Simulation summary

r2SCAN+D3(BJ) predicts that a neutral Cu antisite on the In site in In₄CuAg (space group I422, tetragonal) (supercell size: 24 atoms) has a DOS near EF (about ±0.4 eV) of 0.376 states/eV per atom.
GGA-PBEsol gives WVO₅ (space group Pm, monoclinic) a lattice parameter a of 3.751 Å, a unit-cell parameter b of 3.722 Å, a unit cell dimension c of 6.507 Å, a calculated density of 6.010 g cm⁻³, an average nearest-neighbor distance of 1.868 Å and a mean nearest-neighbour (NN) distance of vanadium for a coordination number of 6 of 1.934 Å.
rigid-ion Morse (force field) gives the (100) face of ordered Zr₀.₅Ti₀.₅O₂ (space group Pmn2₁, orthorhombic) (d_slab = 3.9 Å) a γ_surf of 0.83 J/m^2.
HSE06@PBE gives the (001) face of zinc tungstate (space group P2/c, monoclinic) (d_slab = 7.5 Å) a computed bandgap of 4.55 eV.
HSEsol predicts that substitutional N on the O site (site 8 of 8) in ordered Hf₀.₇₅Zr₀.₂₅O₂ (space group P1, triclinic) (substitution level 1/16) has a computed ε(lowest unoccupied) − ε(highest occupied) of 2.645 eV, a cell spin magnetic moment of 1 Bohr magnetons and a largest on-site spin moment of 0.650 Bohr magnetons.
In the lab, SnO2 (P42/mnm) shows an electron affinity of 4.8 eV. LDA predicts that the (001) face of α-PbO2-type tin dioxide (d_slab = 10.6 Å) has an electron affinity (EA) of 7.00 eV.
GGA-PBEsol gives a neutral vanadium vacancy in magnesium metavanadate (space group C2/m, monoclinic) (supercell size: 27 atoms) a cell spin magnetic moment of 1 Bohr magnetons and a largest on-site spin moment of 0.976 Bohr magnetons.
B3LYP predicts that a two-dimensional structure of Sn₃ZnO₄ (space group I4mm, tetragonal) (2L) (remark: doubtful) has an E_vac − E_VBM of 5.76 eV.
GGA-PBE predicts that Ti2ZrRuO8 (space group Immm) has a mean nearest-neighbour (NN) distance of zirconium for a coordination number of 6 of 2.093 Å.
GGA-PBEsol gives Al₂NiCo (space group P4/mmm, tetragonal) a DOS near EF (about ±0.2 eV) of 0.587 states/eV per atom and a mean carrier speed at the Fermi energy of 3.558 10⁵ m/s.
SevenNet-0 (machine-learned potential) gives SnGeSi₂O₈ (space group P1, triclinic) a volume per atom of 16.5 Å³ per atom.
HSE predicts that the (100) face of Al₄BSb₅ (space group Imm2, orthorhombic) (d_slab = 8.4 Å) has an E_vac − E_VBM of 5.26 eV.
GGA-PBE gives NiPtGe₂ (space group Pmc2₁, orthorhombic) a volume per atom of 15.3 Å³ per atom.
MEAM (force field) predicts that PtCo₅ (space group P2/m, monoclinic) has a volume per atom of 12.1 Å³ per atom.
LDA gives a (001)-cut slab of AgTi₂ (~12 Å thick, outermost Ti replaced by Zr) a DOS near EF (about ±0.2 eV) of 1.110 states/eV per atom.
GGA-PBEsol gives a neutral Mo antisite on the Nb site in MoNbN₂ (space group P6̄m2, hexagonal) (48 atoms per supercell, pure elements as reference) a formation energy E_f of 1.67 eV.
When Pt (Fm-3m) is measured, the plasma energy is 5.15 eV (fcc, optical). r²SCAN gives platinum (space group Fm3̄m, cubic) a DOS near EF (about ±0.4 eV) of 1.463 states/eV per atom, a ħω_p (directional average) of 8.816 eV and a mean ρ0 × λ over crystal directions of 3.608 10⁻¹⁶ Ω m².
PET-OMat-S+D3(BJ) (machine-learned potential) predicts that ordered Mg₀.₅Zn₀.₅O (space group Cm, monoclinic) has a volume per atom of 12.0 Å³ per atom.
GGA-PBE gives In₄AgCo₆Pd (space group Pmm2, orthorhombic) a calculated density of 8.277 g cm⁻³, an average nearest-neighbor distance of 2.561 Å, a lattice parameter a of 4.539 Å, a unit-cell parameter b of 5.120 Å, a unit cell dimension c of 8.867 Å and a mean nearest-neighbour (NN) distance of cobalt for a coordination number of 10 of 2.621 Å.
r2SCAN+rVV10 gives a neutral Se antisite on the Te site (site 3 of 7) in ordered WSe₀.₂₅Te₁.₇₅ (space group Cm, monoclinic) (supercell size: 24 atoms) an average outward relaxation of the first-neighbor shell around the defect of -0.055 Å and a maximum host-atom displacement of 0.057 Å.
When InSb (ZnS type, F-43m) is measured, the band gap is 0.17 eV (298 K). PBE+D3(BJ) predicts that indium antimonide (space group P4/nmm, tetragonal) has a computed bandgap of 0.00 eV.
r²SCAN gives the (112̄0) face of AlGa₂As₂Sb (space group P3m1, trigonal) (d_slab = 10.3 Å) a computed bandgap of 0.91 eV.
GGA-PBE gives neutral interstitial Li in ordered Sc₀.₇₅In₀.₂₅N (space group Pmmm, orthorhombic) (32 atoms per supercell, pure elements as reference) a formation energy E_f of 2.47 eV.
r²SCAN gives a (010)-cut slab of PtIr (with a thickness of about 8 Å) a DOS near EF (about ±0.2 eV) of 1.275 states/eV per atom.
optB88-vdW gives a two-dimensional structure of PtHfS₂Se₂ (space group Pm, monoclinic) (2L) a cleaving energy of 0.46 J/m^2.
GGA-PBEsol predicts that ScBiO2Se (space group Cmcm) has a calculated density of 7.290 g cm⁻³, an average nearest-neighbor distance of 2.321 Å, a lattice parameter a of 5.337 Å, a unit-cell parameter b of 11.79 Å, a unit cell dimension c of 5.283 Å and a mean nearest-neighbour (NN) distance of bismuth for a coordination number of 4 of 2.329 Å.
GGA-PBE predicts that Nb₂TaHfC₄ (space group P4/mmm, tetragonal) (remark: doubtful) has a DOS near EF (about ±0.4 eV) of 0.328 states/eV per atom.
r²SCAN predicts that the (001) face of cadmium chloride (space group Pnnm, orthorhombic) (d_slab = 3.9 Å) has an electron affinity (EA) of 4.20 eV.
revTPSS gives Sc₄YN₅ (space group I4/m, tetragonal) a computed bandgap of 0.00 eV.
GGA-PBEsol gives the (010) face of InAl₅N₆ (space group C2/m, monoclinic) (d_slab = 8.9 Å) an electron affinity (EA) of 4.24 eV.
r²SCAN gives the (010) face of sinoite (disilicon dinitride oxide) (d_slab = 11.0 Å) a computed bandgap of 3.70 eV.
GGA-PBEsol predicts that Ba4Ge2Se4TeS3 (space group Pm) (remark: doubtful: the cell and its end members may not have kept one structure) has a mixing energy relative to Ba₂GeSe₂Te₂ and Ba₂GeSe₂S₂ in the P21/m structure of 7.176 meV per atom.